Computed values

LAK + defect scattering theory gives the Hf_Ru defect in Ru (P63/mmc) an average residual resistivity per at.% over crystal directions, dilute limit of 4.64 μΩ cm per at.%.